Within PBEsol, the (100) surface of Pt3In (I4/mmm) (8.1 Å film) is found to have a work function Φ of 5.11 eV.

Within r2SCAN+rVV10, the (010) surface of LiSrAs (Pnma) (6.7 Å film) is found to have an ionisation energy of 3.35 eV.

Within r²SCAN, a neutral vacant Ti site (Vac_Ti) (site 2 of 3) in ordered Zr0.5Ti1.5CSe (P3m1) (supercell size: 32 atoms) is found to have a mean outward displacement of first-shell atoms from the defect site of 0.123 Å and a maximum host-atom displacement of 0.124 Å.

Within HSE06, neutral antisite vanadium on the Cu sublattice in VCuGa2 (P4/mmm) (supercell size: 32 atoms) is found to have a N(E) within ~0.4 eV of EF of 0.239 states/eV per atom.

The (110) facet of ScRh4 (I4/m) (thickness t = 8.6 Å) was studied in r²SCAN, where its E_surf equals 2.69 J/m2.

CsKCdPb (Ama2) was studied in r²SCAN, where its lattice constant a equals 6.836 Å, its lattice parameter b equals 8.878 Å and its unit-cell edge length c equals 11.55 Å.

Within HSE06, the (100) facet of Rb2MgCl2I2 (I4/mmm) (thickness t = 12.7 Å) is found to have an E_surf of 0.17 J/m2.

PdAuBi4 (P21/c) was studied in r²SCAN, where its average volume per atom equals 27.1 Å3/atom.

Mg6Si2N (Fm-3m) was studied in r²SCAN, where its N(E) within ~0.4 eV of EF equals 0.343 states/eV per atom.

The (10-10) facet of Hf3IrAu2Al3 (P-62m) (thickness t = 17.3 Å) was studied in SG4, where its work function Φ equals 3.59 eV.

Sn on the Sb site (Sn_Sb) in ordered In0.75Al0.25P0.5Sb0.5 (Cmm2) (1 of 8 replaced) was studied in LDA (remark: doubtful: it includes the strain energy of another functional's geometry), where its substitution energy E_sub equals 0.91 eV.

A neutral native Ir interstitial (Ir_i) in Sr2IrPt3Al4 (P-4m2) (relative to the pure elements, supercell of 30 atoms) was studied in PBEsol (remark: doubtful: a label or description may not fit the structure that was computed), where its E_form equals 1.98 eV.

Within PBEsol, Mn5Al (Cmmm) is found to have a lowest ω_opt(Γ) (< 0 if imaginary) of 178.0 cm-1.

Within r²SCAN, TiAlIr2Co4 (Pmm2) is found to have a N(E) within ~0.4 eV of EF of 0.840 states/eV per atom, a spin polarisation near the Fermi level of -56.61 % and a largest local magnetic moment (spin contribution) of 1.889 μB.

Within r2SCAN+rVV10, Te substituting for Se in a sheet of Mg2SeI2 (1 in 7) (remark: doubtful: it includes the strain energy of another functional's geometry) is found to have a substitution energy E_sub of 0.97 eV.

Within r2SCAN+rVV10, P substituting for S (site 4 of 4) in Pb6S4SeTe (Cm) (1 in 12) is found to have a lattice constant a of 14.78 Å, a lattice parameter b of 4.180 Å, a unit-cell edge length c of 12.85 Å, a ⟨d⟩ from the doped site to its 5 NNs of 2.898 Å and a relative change in volume per atom of -0.500 %.

The (100) surface of MnB (Cmcm) (7.3 Å film) was studied in r²SCAN, where its E_surf equals 3.31 J/m2.

Within r²SCAN, the (001) facet of Mg3IrCu (Cmcm) (thickness t = 8.9 Å) is found to have a calculated band gap of 0.00 eV.

The (010) facet of Pd2Au3Sn2 (C2/m) (thickness t = 7.0 Å) was studied in v2-sregTM (remark: doubtful), where its N(E) within ~0.2 eV of EF equals 0.414 states/eV per atom.

Within HSE06, NiMoB (P4/nbm) (remark: doubtful: it includes the strain energy of another functional's geometry) is found to have a heat of formation of -0.16 eV atom⁻¹.

Ca substituting for Rb in Rb2CdSnCl6 (R-3) (1 in 8) was studied in PBEsol (remark: doubtful), where its substitution energy E_sub equals -0.28 eV.

Within PBEsol, ordered Mo0.5W0.5PtPd (Pmm2) is found to have a lattice constant a of 2.746 Å, a lattice parameter b of 3.923 Å, a unit-cell edge length c of 16.41 Å, a mass density of 16.58 g/cm3, a mean nearest-neighbor separation of 2.711 Å and an average bond length from W to its 12 closest atoms of 2.748 Å.

Within PBEsol, neutral antisite N on the C sublattice (N_C) in Y8C3N (R-3m) (relative to the pure elements, supercell of 24 atoms) is found to have an E_form of -2.60 eV.

Within PBEsol+SOC, TaNi5 (F-43m) is found to have a N(E) within ~0.4 eV of EF of 0.941 states/eV per atom.

Within HISS, WMo6 (I4/mmm) is found to have a calculated band gap of 0.00 eV.

Hf substituting for Y (site 1 of 2) in YSi3 (I4/mmm) (25% Hf) was studied in r²SCAN, where its lattice constant a equals 7.225 Å, its unit-cell edge length c equals 10.48 Å, its ⟨d⟩ from the doped site to its 12 NNs equals 2.910 Å and its relative change in volume per atom equals -3.243 %.

Within r2SCAN+D3(BJ), C3NH5Br (P-1) (remark: doubtful) is found to have an electron effective mass of 2.38 mₑ.

Within r2SCAN+D3(BJ), In on the Sn site (In_Sn) (next to 6 S) in NbSn2S5Se (P1) (1 of 8 replaced) is found to have a lattice constant a of 3.610 Å, a lattice parameter b of 5.907 Å, a unit-cell edge length c of 9.927 Å, a ⟨d⟩ from the doped site to its 6 NNs of 2.629 Å and a relative change in volume per atom of 0.390 %.

Within r²SCAN, the (101) surface of CaNi4Sn2 (I4/mcm) (5.4 Å film) is found to have a work function Φ of 3.78 eV.

Within r²SCAN, Zr2TaMoC4 (R3m) is found to have an average volume per atom of 11.8 Å3/atom.

Within MS0, a neutral interstitial F atom (F_i) in Ca6FeN5 (P63/mcm) (supercell size: 24 atoms) is found to have a M_tot per cell of 5 μB and a largest local magnetic moment (spin contribution) of 2.223 μB.

Within r²SCAN, Cu substituting for Ag in Ag2HgGeSe3Te (Cm) (1 in 8) is found to have a lattice constant a of 8.616 Å, a lattice parameter b of 8.439 Å, a unit-cell edge length c of 7.348 Å, a ⟨d⟩ from the doped site to its 4 NNs of 2.462 Å and a relative change in volume per atom of -1.692 %.